Simulation summary

- cyclo[CH(CH2CH3)CH2CH2CH2CH2CH2] adsorbed on Ru(0001): detailed balance with unit sticking on optB88-vdW//rev-vdW-DF2 (remark: the same calculation in rev-vdW-DF2 missed its lab check on binding energies) log10(k<sub>des</sub>/s⁻¹) at 200 °C 5.5, log10(k<sub>des</sub>/s⁻¹) at 300 °C 7.5, log10(k<sub>des</sub>/s⁻¹) at 400 °C 8.8
- Rh(CH<sub>2</sub>CHCH<sub>2</sub>)(CO)<sub>2</sub> adsorbate on Rh(111): detailed balance with unit sticking on optB88-vdW//rev-vdW-DF2 (remark: the same calculation in rev-vdW-DF2 missed its lab check on binding energies) log10(k<sub>des</sub>/s⁻¹) at 200 °C -15.5, log10(k<sub>des</sub>/s⁻¹) at 300 °C -9.7, log10(k<sub>des</sub>/s⁻¹) at 400 °C -5.6
- Al(C<sub>2</sub>H<sub>5</sub>)<sub>2</sub>Cl on the Al-terminated (001) surface of θ-phase CuAl<sub>2</sub>: detailed balance with unit sticking on r2SCAN+rVV10//rev-vdW-DF2 (remark: the same calculation in rev-vdW-DF2 missed its lab check on binding energies) log10(k<sub>des</sub>/s⁻¹) at 200 °C 1.1, log10(k<sub>des</sub>/s⁻¹) at 300 °C 3.9, log10(k<sub>des</sub>/s⁻¹) at 400 °C 5.9
- CH<sub>3</sub> adsorbate on Ir(111): detailed balance with unit sticking on optB88-vdW//rev-vdW-DF2 (remark: the same calculation in rev-vdW-DF2 missed its lab check on binding energies) log10(k<sub>des</sub>/s⁻¹) at 200 °C -6.3, log10(k<sub>des</sub>/s⁻¹) at 300 °C -2.5, log10(k<sub>des</sub>/s⁻¹) at 400 °C 0.1